Task: estimate the r2SCAN result for the zirconium iron nickel antimonide Zr2FeNiSb2 (I-42d, tetragonal).
Answer: hole mass (in the ab plane) 1.3 m_e and hole mass (along c) 13 m_e

Task: estimate the r2SCAN result for stannite-type copper magnesium tin selenide.
Answer: hole mass (in the ab plane) 0.73 m_e and hole mass (along c) 0.87 m_e

Task: estimate the r2SCAN+U+rVV10 result for MnGa2I4Br4 (C2/m, monoclinic).
Answer: hole mass (at 23° from the normal to the ab plane) 4.4 m_e, hole mass (along b) 5.3 m_e and hole mass (at 3° from [10−1]) 12 m_e

Task: estimate the r2SCAN+rVV10 result for the potassium thallium indium telluride K2TlInTe4 (I-42m, tetragonal).
Answer: hole mass (in the ab plane) 0.57 m_e and hole mass (along c) 1.3 m_e

Task: estimate the r2SCAN result for the barium osmium nitride Ba3OsN3 (P6_3/m, hexagonal).
Answer: hole mass (in the ab plane) 15 m_e and hole mass (along c) 0.86 m_e

Task: estimate the r2SCAN result for Y2Ti2O7 (Cmc21).
Answer: hole mass (along a) 4.2 m_e, hole mass (along b) 6.6 m_e and hole mass (along c) 8.3 m_e

Task: estimate the r2SCAN+rVV10 result for NdHoGeCl2 (P3m1, trigonal).
Answer: hole mass (in the ab plane) 0.70 m_e and hole mass (along c) 12 m_e

Task: estimate the r2SCAN result for the strontium calcium oxide Sr5CaO6 (C2/m, monoclinic).
Answer: hole mass (at 34° from a) 1.3 m_e, hole mass (at 34° from the normal to the ab plane) 1.6 m_e and hole mass (along b) 1.6 m_e

Q: What does r2SCAN+rVV10 give for the potassium magnesium bismuth antimonide K2Mg2BiSb (P4mm, tetragonal)?
A: The hole mass (in the ab plane) is 0.38 m_e.

Q: What does r2SCAN+rVV10 give for C21H14ClFO2 (P-1, triclinic)?
A: The hole mass (at 5° from [1−10]) is 3.3 m_e, the hole mass (at 16° from [110]) is 6.2 m_e and the hole mass (at 13° from the normal to the ab plane) is 13 m_e.

Q: What does r2SCAN give for Ba2B4Se13 (P21/c)?
A: The hole mass (along c) is 1.7 m_e, the hole mass (along b) is 2.9 m_e and the hole mass (normal to the bc plane) is 26 m_e.

Task: estimate the r2SCAN result for V2O5 (Pbam).
Answer: hole mass (along b) 1.3 m_e, hole mass (along c) 4.2 m_e and hole mass (along a) 7.2 m_e

Task: estimate the r2SCAN result for PbMgHg2F8 (P2/m).
Answer: hole mass (along a) 1.2 m_e and hole mass (along b) 4.0 m_e

Q: What does r2SCAN+U give for Co2(AsO4)(OH) (cobalt hydroxyarsenate) (Pnnm, orthorhombic)?
A: The hole mass (along c) is 1.4 m_e and the hole mass (along b) is 3.1 m_e.

Task: estimate the r2SCAN result for the gadolinium yttrium oxide Gd3Y5O12 (P1, triclinic).
Answer: hole mass (at 11° from [1−1−1]) 4.7 m_e, hole mass (at 18° from [101]) 5.7 m_e and hole mass (at 6° from [110]) 14 m_e

Q: What does r2SCAN give for NaAsS2 (P2_1/c, monoclinic)?
A: The hole mass (along b) is 1.6 m_e, the hole mass (at 7° from the normal to the bc plane) is 1.9 m_e and the hole mass (at 7° from c) is 2.3 m_e.

Task: estimate the r2SCAN result for Fr3AmSb2O6 (P-3m1, trigonal).
Answer: hole mass (in the ab plane) 9.3 m_e

Task: estimate the r2SCAN+rVV10 result for Ag3CuIn4Te8 (P-4).
Answer: hole mass (in the ab plane) 0.54 m_e and hole mass (along c) 0.55 m_e

Task: estimate the r2SCAN+U result for the manganese uranium neptunium oxide Mn2UNpO8 (Cmmm, orthorhombic).
Answer: hole mass (along b) 0.51 m_e, hole mass (along c) 1.1 m_e and hole mass (along a) 1.8 m_e

Task: estimate the r2SCAN+U result for the manganese vanadium oxide MnVO4 (Cm, monoclinic).
Answer: hole mass (along b) 1.9 m_e and hole mass (along c) 11 m_e

Task: estimate the r2SCAN result for the barium silver tin fluoride BaAg2SnF8 (P2/m, monoclinic).
Answer: hole mass (along b) 2.7 m_e and hole mass (along c) 25 m_e

Q: What does r2SCAN+rVV10 give for the cesium thallium indium bromide CsTlIn2Br8 (I-4, tetragonal)?
A: The hole mass (in the ab plane) is 5.7 m_e and the hole mass (along c) is 15 m_e.

Task: estimate the r2SCAN result for the lithium silver technetium oxide LiAgTc2O8 (P-3m1, trigonal).
Answer: hole mass (in the ab plane) 7.8 m_e

Task: estimate the r2SCAN+U result for the barium manganese oxide BaMn6O12 (C2/m, monoclinic).
Answer: hole mass (along b) 13 m_e and hole mass (at 3° from a) 31 m_e

Q: What does r2SCAN give for LiTlCaF6 (P42nm)?
A: The hole mass (in the ab plane) is 2.8 m_e.

Q: What does r2SCAN+U+rVV10 give for the sodium yttrium cobalt chloride NaYCoCl6 (P-31c, trigonal)?
A: The hole mass (in the ab plane) is 14 m_e and the hole mass (along c) is 35 m_e.

Task: estimate the r2SCAN+rVV10 result for Tl3I2Cl (C2/c, monoclinic).
Answer: hole mass (along b) 0.47 m_e, hole mass (at 8° from the normal to the ab plane) 0.50 m_e and hole mass (at 8° from a) 0.65 m_e

Q: What does r2SCAN+rVV10 give for the calcium magnesium telluride Ca3MgTe4 (Cmmm, orthorhombic)?
A: The hole mass (along a) is 0.59 m_e, the hole mass (along b) is 0.66 m_e and the hole mass (along c) is 0.70 m_e.

Task: estimate the r2SCAN result for Cs2Rb3AtO6 (C2/m, monoclinic).
Answer: hole mass (at 3° from [101]) 6.0 m_e, hole mass (at 3° from [10−1]) 7.8 m_e and hole mass (along b) 20 m_e

Q: What does r2SCAN+rVV10 give for the rubidium calcium iodide RbCaI3 (Cmcm, orthorhombic)?
A: The hole mass (along a) is 1.1 m_e, the hole mass (along c) is 2.2 m_e and the hole mass (along b) is 3.1 m_e.

Task: estimate the r2SCAN result for BaGa2SiO6 (C2/c, monoclinic).
Answer: hole mass (at 8° from a) 1.8 m_e, hole mass (at 8° from the normal to the ab plane) 5.0 m_e and hole mass (along b) 7.2 m_e

Q: What does r2SCAN+rVV10 give for GeSiF6 (Fmmm)?
A: The hole mass (along a) is 0.56 m_e and the hole mass (along b) is 25 m_e.